According to rev-vdW-DF2, adsorbed WCl2 on W(110) has a shortest tungsten-tungsten bond from adsorbate to surface of 2.53 Å, a closest Cl(ads)–W(surf) contact of 2.59 Å and a W–Cl bond distance in the adsorbate of 2.35 Å.